an O vacancy with added F near the interface of amorphous La2O3 on amorphous SiO2, 2.4 Å into the amorphous La2O3 from interface 1; HISS (remark: one site in one model; the glass itself may hold the carrier; the same calculation in HSE06 missed its lab check); thermodynamic charge-state transition energy (+1/0) measured from the valence band top of amorphous La2O3: 4.64 eV